First-principles data

formula	system	functional	remark	result
hydroxylated anatase TiO2(001) surface (4.7 terminal OH/nm²)	surface Ti atom (bonded to 6 O; 1.5 Å below the adsorbate-free surface's top heavy atom) beside intact adsorbed trisilylamine, 0.78 nm⁻² coverage	PBEsol ΔSCF on r2SCAN+rVV10 geometries	its lab check passed, but had no case like this; the real surface's full reconstruction is left out; its calibration, in a metal, may not carry over; less sure, as electrons probably drifted into a level that the hole pulls down; less sure for a transition metal in a compound	Ti 2p3/2 core ionization energy (relative to the vacuum level of the surface with no adsorbate, calibrated using one experimental peak) 462.86 eV
clean (001) face of TiSi2 in the C54 structure	surface Ti atom (bonded to 8 Si, and to F of the adsorbate; 0.1 Å above the adsorbate-free surface's top heavy atom) beside reacted CF2 (split into CF (on Si and Ti) and F (on Ti)), 0.64 nm⁻² coverage	PBEsol ΔSCF on r2SCAN+rVV10 geometries	its lab check passed, but had no case like this; the thin slab distorts; the surface is metastable, as it has a lower form; its calibration, in a metal, may not carry over; other products may be lower	Ti 2p3/2 core-level binding energy (CLBE, Fermi-level reference, aligned to one measured peak) 454.49 eV
clean TiN(100)	surface Ti atom (bonded to H and 5 N; 0.1 Å above the adsorbate-free surface's top heavy atom) beside the adsorbed product of the step H2S → SH* + H* (H2S dissociates at a bond to H), 0.86 nm⁻² coverage	RPBE ΔSCF on r2SCAN+rVV10 geometries	its lab check passed, but had no case like this; its calibration, in a metal, may not carry over; the product may have lower forms	Ti 2p3/2 core-level binding energy (CLBE, Fermi-level reference, aligned to one measured peak) 454.94 eV